Computed values

Crystal	Case	Theory	Remark	Result
Al(CH3CH(CH2)CH3)2(hfac) adsorbed on Al/Cu-terminated η2-CuAl(001) (axes b < c < a)	hfac: hexafluoroacetylacetonate	detailed balance with unit sticking on rev-vdW-DF2	this method missed its lab check on binding energies	log₁₀ of the desorption rate coefficient in s⁻¹ at 200 °C -11.5; log₁₀ of the desorption rate coefficient in s⁻¹ at 300 °C -5.9; log₁₀ of the desorption rate coefficient in s⁻¹ at 400 °C -2.1
α-cristobalite SiO2(101) with 4.9 single silanols per nm²	band of the rock of CH3 bonded to Si (mixed with the antisymmetric Si-C stretch of CH3 bonded to Si; the 3rd highest in wavenumber of 3 such; 2 modes per cell) at the reacting site before the step O-SiMe3* + ZrCl4 → O-ZrCl3* + SiMe3Cl (earlier: SiMe3(NMe2) binds at O-H and loses NMe2 as HNMe2), 1.6 nm² cell	r²SCAN+rVV10	less sure, as it couples to atoms that were held	relative contribution of the named vibration to the band 64 %
initially bare bixbyite Y2O3(111), after replacing 0.5 O per nm² by 2 Br each	1.94 nm² cell	r²SCAN+rVV10	from a provisional projection	mean ICOHP in the starting surface of the yttrium–oxygen back bonds that remain intact, surface Y subsequently bonded to 1 added Br -3.67 eV; ICOHP_avg,after of retained Y–O back bonds for surface Y coordinated by 1 added Br -3.74 eV
diffusion of the B interstitial or interstitialcy along the Σ3 (112)[1-10] symmetric tilt grain boundary in diamond-cubic Si	charge state q = 0	HSE06	not checked against measurements; a filled level lies in the conduction band, so the defect's own charge may not be the cell's	lowest activation energy for migration along the boundary minus that in the bulk 0.82 eV; migration barrier in the easiest direction minus the bulk's, plus the segregation energy -0.51 eV